Computed values

WMoS₄ (P6̄m2), uniaxially strained by +2% along [112̄0]
functional: GFN1-xTB (tight binding)
remark: doubtful: it relaxed to a cell whose proportions differ from the given one's by over 8%
energy relative to the unstrained structure: 3.375 meV/atom
longitudinal stress in uniaxial tension (+) or compression (−): 3.061 GPa